1. AgAuCuIn (P3m1): DFT (PBEsol) ΔE_f 0.08 eV per atom
2. ordered In0.5Ga0.5S (#187): r²SCAN+D4 (remark: doubtful: it includes the strain energy of another functional's geometry) ΔE_f -0.75 eV per atom
3. Ga2AlAs3 (#8): MACE-MPA-0 (machine-learned potential) ΔE_f -0.40 eV per atom
4. TaRuAlCo (Pmmm): DFT (PBEsol) ΔE_f -0.45 eV per atom
5. SnSiO4 (Pmma): DFT (r2SCAN) ΔE_f -2.14 eV per atom
6. RuCo (R-3m): DFT (r2SCAN) (remark: not the ground state; doubtful: it includes the strain energy of another functional's geometry) ΔE_f 0.26 eV per atom
7. ordered Na0.5Li0.5ScHf2O6 (#6): DFT (r2SCAN) ΔE_f -3.59 eV per atom
8. BeCd2HgS4 (#6): DFT (PBE) ΔE_f -0.55 eV per atom
9. Pd2Si (#194): rev-vdW-DF2 ΔE_f -0.49 eV per atom [experiment: Pd2Si (P-62m): formation enthalpy -240 kJ/mol, or -0.828 eV/atom (298 K)]
10. CuGeSTe (#160): DFT (PBE) (remark: doubtful: it includes the strain energy of another functional's geometry) ΔE_f -0.03 eV per atom
11. Ba2LaTi3O8 (P4/mmm): rSCAN (remark: doubtful: it includes the strain energy of another functional's geometry) ΔE_f -3.34 eV per atom
12. ordered Hg0.8Zn0.2Te (#119): PET-MAD-S 1.6 (machine-learned potential) ΔE_f -0.28 eV per atom